CsRb3InHf2ZrSbO12 [P3m1, No. 156]
functional: r2SCAN
formation energy per atom: -2.58 eV/atom

(AsH3)(H2S)7(As4S4)4 [P1]
functional: r2SCAN+rVV10
effective hole mass mh* along the direction of largest mass: 6.15 m0
splitting between the top two valence bands at the VBM: 0.33 eV
closest approach in energy of the top valence band to the next lower band around the VBM: 0.01 eV
depth of the highest opposite-spin valence state below the valence band maximum: 0.00 eV

Mg32OTe31 [P-43m, No. 215], (110) face
functional: r2SCAN
remark: on the Mg8OTe7 side of (110), next to Mg and O
dissociative adsorption barrier of gas-phase H2 (r2SCAN): 0.8 eV
Ea(H2* dissociation, r2SCAN): 0.90 eV
r2SCAN transition-state energy for H2 dissociation: 0.80 eV
final-state energy for H2 dissociation onto adjacent sites (r2SCAN): 0.45 eV

Ba16PbPt7O24 [Amm2, No. 38]
functional: r2SCAN
magnetic moment: 0.00 μ_B/atom

La2ScZr4S10 [C2/m, No. 12]
functional: r2SCAN
volume per atom: 21.1 Å³/atom

TiWCS2 [P3m1]
functional: HSE06
calculated bandgap: 0.58 eV

Yb6Ga2As2Se5 [R-3m, No. 166]
functional: r2SCAN+rVV10
volume per atom: 23.5 Å³/atom

ZnHf2O5 [Cmcm, No. 63]
functional: HSE06
calculated minimum vertical gap between the valence and conduction bands: 5.71 eV
calculated density: 7.77 g/cm3
formation energy ΔEcp relative to the most competing phases: 66 meV/atom